{"compound": "SnGeW2O10", "space_group": "Pm", "method": "PBE", "remark": "doubtful: the cell and its end members may not have kept one structure", "ΔH_mix relative to SnWO5 (Pmc21) and GeWO5 (Pmc21) [meV per atom]": 28.97}
{"compound": "PtTe2", "system": "sheet", "method": "BLYP", "VBM depth below vacuum [eV]": 4.56}
{"compound": "δ-WN", "space_group": "P-6m2", "observed": "formation enthalpy = -24.5 kJ/mol (δ, WC-type, 298 K)", "method": "PBE", "remark": "doubtful: it includes the strain energy of another functional's geometry", "formation energy per atom [eV atom⁻¹]": -0.08}
{"compound": "TaVN(100) slab", "space_group": "P4/nmm", "system": "4.6 Å slab", "method": "PBE", "work function [eV]": 3.91}
{"compound": "ω-Zr", "space_group": "P6/mmm", "system": "(0001) surface, 8.3 Å film", "method": "PBEsol+SOC", "mean density of states in a window of roughly ±0.2 eV centred on EF [states/eV per atom]": 1.493}
{"compound": "TiGeSi(010) slab", "space_group": "C2/c", "system": "8.4 Å slab", "method": "PBEsol", "average distance from each atom to its closest neighbor [Å]": 2.540, "film thickness (nucleus to nucleus) [Å]": 7.386, "min. internuclear distance [Å]": 2.521}
{"compound": "ScHfFe4", "space_group": "F-43m", "system": "neutral Sc vacancy, 24-atom cell", "method": "PBEsol", "mean density of states in a window of roughly ±0.4 eV centred on EF [states/eV per atom]": 0.934, "spin polarisation near the Fermi level [%]": -2.46, "net spin magnetic moment per cell [μB]": 21.36, "largest on-site spin moment [μB]": 1.691}
{"compound": "Th2Ag(101) slab", "space_group": "I4/mcm", "system": "4.5 Å slab", "method": "r2SCAN", "work function [eV]": 3.23}
{"compound": "Ni2B", "space_group": "I4/mcm", "system": "neutral Ni vacancy (V_Ni), Ni-rich environment, 24 atoms per supercell", "method": "PET-OMat-S (machine-learned potential)", "defect formation enthalpy ΔHf [eV]": 1.51}
{"compound": "Sc3InAlN5(010) slab", "space_group": "Imm2", "system": "6.7 Å slab", "method": "HSE06", "calculated lowest direct band-gap energy E_dir [eV]": 2.071}
{"compound": "YSc2N3", "space_group": "P-3m1", "method": "PBE", "remark": "without LO-TO splitting", "top zone-centre optical mode [1/cm]": 602}
{"compound": "In4GaPAs4", "space_group": "I-4m2", "method": "LDA", "remark": "doubtful: it includes the strain energy of another functional's geometry", "formation energy per atom [eV atom⁻¹]": -0.21}